Computed values

Calculations on amorphous Ta₀.₅Te₀.₅O₂.₂₅ with r2SCAN (remark: a learned potential made the glass) yield a static dielectric constant of 21.0. Calculations on amorphous As₅Ge₁₈S₃₇Te₄₀ with r2SCAN (remark: a learned potential made the glass) yield a static dielectric constant of 15.1. Calculations on amorphous SiAlOxNy (Si:Al = 71:29, O:N = 60:40) with r2SCAN (remark: a learned potential made the glass) yield a static dielectric constant of 6.40. With r2SCAN, we obtain for amorphous Zr₀.₈₃La₀.₁₇O₁.₉₁₅ (remark: a learned potential made the glass) a static dielectric constant of 25.0. Calculations on amorphous Sn61Zn27Hf12 oxide with r2SCAN (remark: a learned potential made the glass) yield a static dielectric constant of 15.4. Calculations on amorphous Si–C–N–H (36 at.% Si, 22 at.% C, 15 at.% N and 27 at.% H, 2.578 g/cc) with r2SCAN (remark: a learned potential made the glass) yield a static dielectric constant of 8.12. With r2SCAN, we obtain for amorphous Si50Al39Y11 oxide (remark: a learned potential made the glass) a static dielectric constant of 6.79. With r2SCAN, we obtain for amorphous Zn₀.₇₅W₀.₂Mg₀.₀₅O₁.₄ (remark: a learned potential made the glass) a static dielectric constant of 13.0. With r2SCAN, we obtain for amorphous As₅Se₃₇Te₅₈ (remark: a learned potential made the glass) a static dielectric constant of 24.5. Calculations on amorphous Bi₀.₆₄Pb₀.₃₆O₁.₃₂ with r2SCAN (remark: a learned potential made the glass) yield a static dielectric constant of 21.9. With r2SCAN, we obtain for amorphous In₀.₅₉Si₀.₂₈Ga₀.₁₃O₁.₆₄ (remark: a learned potential made the glass) a static dielectric constant of 11.9. Calculations on amorphous Sb40Se60 with r2SCAN (remark: a learned potential made the glass) yield a static dielectric constant of 27.3. Calculations on amorphous Si₀.₅K₀.₃P₀.₁₁Na₀.₀₉O₁.₄₇ with r2SCAN (remark: a learned potential made the glass) yield a static dielectric constant of 6.05. Calculations on amorphous SiBOxNy (Si:B = 94:6, O:N = 18:82) with r2SCAN (remark: a learned potential made the glass) yield a static dielectric constant of 7.64. With r2SCAN, we obtain for amorphous La₀.₉₂Zr₀.₀₈O₁.₅₄ (remark: a learned potential made the glass) a static dielectric constant of 26.7. Calculations on amorphous Zr57Ti34La9 oxide with r2SCAN (remark: a learned potential made the glass) yield a static dielectric constant of 24.9. Calculations on amorphous Si₀.₅K₀.₂₆P₀.₁₈Mg₀.₀₆O₁.₆₄ with r2SCAN (remark: a learned potential made the glass) yield a static dielectric constant of 5.51. Calculations on amorphous Zn50Si20W20Ge10 oxide with r2SCAN (remark: a learned potential made the glass) yield a static dielectric constant of 9.32. Calculations on amorphous B43Al29Si28 oxide with r2SCAN (remark: a learned potential made the glass) yield a static dielectric constant of 4.60. With r2SCAN, we obtain for amorphous SiAlZrOxNy (Si:Al:Zr = 68:19:13, O:N = 60:40) (remark: a learned potential made the glass) a static dielectric constant of 8.95. With r2SCAN, we obtain for amorphous As₄₆Ge₂₄Te₃₀ (remark: a learned potential made the glass) a static dielectric constant of 19.9. With r2SCAN, we obtain for amorphous SiMgOxNy (Si:Mg = 70:30, O:N = 70:30) (remark: a learned potential made the glass) a static dielectric constant of 7.42. With r2SCAN, we obtain for amorphous AlBMgZrOxNy (Al:B:Mg:Zr = 36:31:17:16, O:N = 92:8) (remark: a learned potential made the glass) a static dielectric constant of 9.84. With r2SCAN, we obtain for amorphous Sb28Si20Se47Te5 (remark: a learned potential made the glass) a static dielectric constant of 14.4. Calculations on amorphous Si₀.₆₁B₀.₂₈Al₀.₁₁O₁.₈₀₅ with r2SCAN (remark: a learned potential made the glass) yield a static dielectric constant of 4.32. Calculations on amorphous Si70Y30 oxynitride with 70% N with r2SCAN (remark: a learned potential made the glass) yield a static dielectric constant of 12.7. Calculations on amorphous Si₀.₉₃Y₀.₀₇O₁.₉₆₅ with r2SCAN (remark: a learned potential made the glass) yield a static dielectric constant of 4.33. Calculations on amorphous Zn₀.₇₅Ga₀.₂W₀.₀₅O₁.₂ with r2SCAN (remark: a learned potential made the glass) yield a static dielectric constant of 12.9. Calculations on amorphous Si–B–N–H (17 at.% Si, 37 at.% B, 31 at.% N and 15 at.% H, 2.636 g/cc) with r2SCAN (remark: a learned potential made the glass) yield a static dielectric constant of 12.9. With r2SCAN, we obtain for amorphous Si76B24 oxynitride with 8% N (remark: a learned potential made the glass) a static dielectric constant of 3.76. Calculations on amorphous Ge₂₆Se₄₅Te₂₉ with r2SCAN (remark: a learned potential made the glass) yield a static dielectric constant of 13.8. Calculations on amorphous SiMgOxNy (Si:Mg = 86:14, O:N = 80:20) with r2SCAN (remark: a learned potential made the glass) yield a static dielectric constant of 5.48.